DFT results

| Crystal | System | Method | Remark | Result |
|---|---|---|---|---|
| dissociation of SiCl2N(C(CH3)(NCH(CH3)2))(CH(CH3)2)* into iPr-amd* and SiCl2* on Si-terminated NiSi2(111) | iPr-amd: N,N'-diisopropylacetamidinate | rev-vdW-DF2 | not checked against measurements | reaction energy (each species adsorbed separately) -0.10 eV |
| polar orthorhombic (Pca21) ZrO2 with Cd on 3.12% of the cation sites and compensating vacancies on 1.56% of the O sites | 0 GPa, one Zr31CdO63 quasirandom supercell, lowest of the unconstrained ferroelectric switching paths found, 32 formula units | r2SCAN+rVV10 | not checked against measurements | switching barrier 28.4 meV per formula unit |